First-principles data

a-InGaZnO4 obtained at a quenching rate of 270 K ps⁻¹, O atom (bonded to 2 In and 1 Zn at 1.87 to 2.15 Å), pristine structure from quench run 5; HSE06 on r2SCAN geometries (remark: such values missed their lab check; a learned potential made the glass); ¹⁷O quadrupole coupling constant (C_Q) 2.81 MHz
amorphous SiO2 with 4.1 OH per nm², reaction [C7H17NO2Si]H* + HfCl4 → [C7H17NO2Si]HfCl3* + HCl at a full inhibitor layer of (3-aminopropyl)triethoxysilane (bound by APTES + H* → SiC7H18NO2* + C2H6O; 1.4 per nm²), less one molecule per cell,, 1.45 nm² cell; ωB97M-V//r2SCAN+rVV10 (remark: not checked against measurements; one patch of a glass that a learned potential made; the slab has a lower form); reaction energy from the separated reactants to the adsorbed products 0.38 eV; reaction energy from the separated reactants to the separated products 0.43 eV